| Crystal | Symmetry | Case | Theory | Surface energy γ [J/m^2] |
|---|---|---|---|---|
| Ti4MnAl3 | P4/mmm | (421) surface | DFT (PBEsol) | 2.11 |
| B7Se3 | C2/m | (001) face | r2SCAN+rVV10 | 0.13 |
| Cs2KScF6 | Fm-3m | (100) surface | r2SCAN meta-GGA | 0.40 |
| alpha-gallium oxide | - | (01-15) face | r2SCAN meta-GGA | 1.56 |
| In2Tl4TeSe4 | Cmc21 | (100) face | r2SCAN+rVV10 | 0.35 |
| Fe4NbZr | F-43m | (211) face | r2SCAN+rVV10 | 2.86 |
| PtIrCoFe6 | P-3m1 | (01-12) face | r2SCAN meta-GGA | 2.46 |
| Al2Ge2O7 | P-1 | (011) face | r2SCAN meta-GGA | 1.36 |
| AlMgCsF6 | Imma | (011) face | r2SCAN meta-GGA | 0.77 |
| V6SiC3 | P21/m | (10-2) face | r2SCAN meta-GGA | 2.36 |
| orthorhombic lanthanum dititanate | Cmc21 | (010) face | r2SCAN meta-GGA | 0.67 |
| RuIr2O6 | P42/mnm | (103) surface | r2SCAN meta-GGA | 1.86 |